Calculated properties

Si2(CN2)N2 [Aea2] | r2SCAN+rVV10 with independent particles and HSE06's gap | IPA optical dielectric constant 3.35 | νd 35.6 | polarization-dependent absorption edge shift 0.32 eV | α at λ = 589 nm 0.00 per μm
trigonal Cu2ZrBr6 [P-3] | r2SCAN+rVV10 with independent particles and HSE06's gap | IPA optical dielectric constant 4.89 | polarization-dependent absorption edge shift 0.04 eV | theoretical maximum solar cell efficiency for a film 500 nm thick 7.0 % | α at λ = 589 nm 0.00 per μm
wolframite-type magnesium molybdate | r2SCAN with independent particles and HSE06's gap | IPA optical dielectric constant 4.99 | νd 19.4 | polarization-dependent absorption edge shift 0.33 eV | theoretical maximum solar cell efficiency for a film 500 nm thick 0.0 % | α at λ = 589 nm 0.00 per μm
GeAs2Te4 [R-3m] | r2SCAN with independent particles and optB86b-vdW's gap | IPA optical dielectric constant 76.87 | polarization-dependent absorption edge shift 0.01 eV
TlBiS2 [R3m], gap: HSE06, wavelength: 589, thickness: 500 | r2SCAN+rVV10 with independent particles and HSE06's gap | IPA optical dielectric constant 11.88
rhombohedral BaCaNI [R3m] | an independent-particle absorption spectrum (r2SCAN+rVV10, shifted to HSE06's gap) | IPA optical dielectric constant 5.32 | Δn(ω→0) in the IPA 0.012 | long-wavelength refractive index (IPA) 2.31 | νd 9.4 | polarization-dependent absorption edge shift 0.01 eV | calculated absorption onset offset E_onset − Eg 0.18 eV
double perovskite Ba2MgMoO6 | r2SCAN+rVV10 with independent particles and HSE06's gap | IPA optical dielectric constant 4.86 | νd 17.2 | polarization-dependent absorption edge shift 0.00 eV | theoretical maximum solar cell efficiency for a film 500 nm thick 0.5 % | α at λ = 589 nm 0.00 per μm
Li2Zn3SiAs4 [I-42m] | r2SCAN with independent particles and r2SCAN's gap | IPA optical dielectric constant 11.58 | polarization-dependent absorption edge shift 0.17 eV
tetragonal KGa3 [I-4m2] | r2SCAN with independent particles and r2SCAN's gap | IPA optical dielectric constant 27.05 | polarization-dependent absorption edge shift 0.15 eV
orthorhombic thorium ditelluride [Pnma], gap: G0W0, wavelength: 1064, thickness: 500 | r2SCAN+rVV10 with independent particles and G0W0's gap | IPA optical dielectric constant 12.22
orthorhombic Na2SnI4 [Cmcm] | r2SCAN+rVV10 with independent particles and HSE06's gap | IPA optical dielectric constant 5.28 | polarization-dependent absorption edge shift 1.39 eV | theoretical maximum solar cell efficiency for a film 500 nm thick 20.4 % | α at λ = 589 nm 6.99 per μm
tetragonal NaCdP [P4/nmm] | r2SCAN+rVV10 with independent particles and HSE06's gap | IPA optical dielectric constant 9.15 | polarization-dependent absorption edge shift 0.47 eV | α at λ = 589 nm 8.24 per μm
AgTi2(AsO4)3 [R-3c] | r2SCAN with independent particles and HSE06's gap | IPA optical dielectric constant 3.56 | νd 22.6 | polarization-dependent absorption edge shift 0.20 eV | α at λ = 589 nm 0.00 per μm
PtBrCl2 [C2/m] | r2SCAN+rVV10 with independent particles and HSE06's gap | IPA optical dielectric constant 7.19 | polarization-dependent absorption edge shift 0.27 eV | theoretical maximum solar cell efficiency for a film 500 nm thick 18.0 % | α at λ = 589 nm 18.23 per μm
monoclinic MgCdSi2Se6 [C2] | r2SCAN with independent particles and HSE06's gap | IPA optical dielectric constant 5.46 | νd 13.9 | polarization-dependent absorption edge shift 0.20 eV | theoretical maximum solar cell efficiency for a film 500 nm thick 1.3 % | α at λ = 589 nm 0.00 per μm
SiBr2Cl4 [P1], gap: HSE06, wavelength: 360, thickness: 500 | r2SCAN+rVV10 with independent particles and HSE06's gap | IPA optical dielectric constant 3.66
triclinic KAuSnS4 [P-1] | r2SCAN+rVV10 with independent particles and HSE06's gap | IPA optical dielectric constant 5.11 | polarization-dependent absorption edge shift 0.80 eV | theoretical maximum solar cell efficiency for a film 500 nm thick 9.2 % | α at λ = 589 nm 0.00 per μm
Cs2CuSbCl6 [Fm-3m] | r2SCAN+rVV10 with independent particles and HSE06's gap | IPA optical dielectric constant 5.04 | polarization-dependent absorption edge shift 0.00 eV | α at λ = 589 nm 0.00 per μm
Sn5O2(PO4)2 [C2] | r2SCAN with independent particles and HSE06's gap | IPA optical dielectric constant 4.21 | polarization-dependent absorption edge shift 0.22 eV | theoretical maximum solar cell efficiency for a film 500 nm thick 1.9 % | α at λ = 589 nm 0.00 per μm
orthorhombic Na2PdSe2 [Cmc21], gap: own, wavelength: 2000, thickness: 500 | r2SCAN with independent particles and r2SCAN's gap | IPA optical dielectric constant 8.26
rhombohedral Ca3Zn2As2H4 [R-3m] | r2SCAN with independent particles and r2SCAN's gap | IPA optical dielectric constant 7.34 | polarization-dependent absorption edge shift 0.05 eV
monoclinic Cd2PCl2 [P21/c] | r2SCAN+rVV10 with independent particles and HSE06's gap | IPA optical dielectric constant 5.18 | polarization-dependent absorption edge shift 0.41 eV | theoretical maximum solar cell efficiency for a film 500 nm thick 3.9 % | α at λ = 589 nm 0.00 per μm
rhombohedral gallium monosulfide [R-3m] | r2SCAN with independent particles and vdW-DF-cx's gap | IPA optical dielectric constant 7.24 | polarization-dependent absorption edge shift 1.09 eV [experiment: GaS (hexagonal, P63/mmc): electronic permittivity 6.7 (in the basal plane)]
NaMg2TcN4 [Pmn21] | r2SCAN with independent particles and HSE06's gap | IPA optical dielectric constant 5.55 | νd 9.3 | polarization-dependent absorption edge shift 0.04 eV | theoretical maximum solar cell efficiency for a film 500 nm thick 3.5 % | α at λ = 589 nm 0.00 per μm